tetragonal LiLaIn<sub>6</sub> (P4/mmm, tetragonal) by PBEsol -> minimum optical phonon frequency ω<sub>min</sub> at the Γ point (imaginary modes negative) 53.80 cm⁻¹
PbZnSe<sub>2</sub>, nanosheet, biaxial strain ε<sub>∥</sub> = +3% by LDA -> minimum optical phonon frequency ω<sub>min</sub> at the Γ point (imaginary modes negative) 23.56 cm⁻¹
tetragonal BaCaTi<sub>2</sub>O<sub>6</sub> (I4mm, tetragonal) by MACE-MPA-0+D3(BJ) (machine-learned potential) (remark: doubtful: it relaxed to a cell whose proportions differ from the given one's by over 8%) -> minimum optical phonon frequency ω<sub>min</sub> at the Γ point (imaginary modes negative) -85.41 cm⁻¹
trigonal Zn<sub>4</sub>SSe<sub>2</sub>Te (P3m1, trigonal) by Stillinger-Weber (force field) -> minimum optical phonon frequency ω<sub>min</sub> at the Γ point (imaginary modes negative) 51.88 cm⁻¹